Calculated properties

defect chalcopyrite ZnAl$_2$Te$_4$; r²SCAN; cell volume per atom: 31.1 Å³/atom